Simulation summary

Compound; Functional; Remark; Standard deviation over sites at the top of the valence band of the effective correlation energy U [eV]
self-trapped holes (a peroxide at charge +2) in amorphous Ga-Zn oxide (Ga:Zn = 1:1); HSE06 (relaxed in HSE06); "a learned potential made the glass; not checked against measurements, and a related check on crystals missed"; 0.42
self-trapped holes (a peroxide at charge +2) in amorphous In-Ga-Zn oxide (In:Ga:Zn = 1:1:2); HSE06 (relaxed in HSE06); "a learned potential made the glass; not checked against measurements, and a related check on crystals missed"; 0.30
self-trapped holes (a peroxide at charge +2) in amorphous Ga-Zn oxide (Ga:Zn = 2:1); HSE06 (relaxed in HSE06); "a learned potential made the glass; not checked against measurements, and a related check on crystals missed"; 0.37